DFT results

1. low-density amorphous InGaZnO4 (5.53 g/cm³), In atom (bonded to 5 O at 2.09 to 2.29 Å), defect-free, quenched sample 1: HSE06 on r2SCAN geometries (remark: such values missed their lab check, which had only other elements; a learned potential made the glass; the sign means little, as η is near 1) C_Q(¹¹⁵In) -276 MHz